DFT results

DFT-PBEsol predicts that the (11-20) face of Ba-Mg-Ag-Ga compound BaMgAgGa in #160 (4.7 Å film) has a WF of 3.16 eV.

DFT-PBEsol gives neutral antisite sulfur on the selenium sublattice (site 2 of 5) in a sheet of TaHf$_2$SSe$_5$ (27-atom cell, from the pure elements) an E$_f$ of -0.42 eV.

mBEEF predicts that a lead-for-niobium substitution in delta′-niobium nitride in #194 (1 in 18) has a density of states within about 0.4 eV of the Fermi energy of 0.245 states/eV per atom.

DFT-r2SCAN predicts that the (010) face of strontium gallium germanide (Sr$_2$Ga$_2$Ge) in #12 (6.3 Å film) has a surface energy σ of 0.77 J m⁻².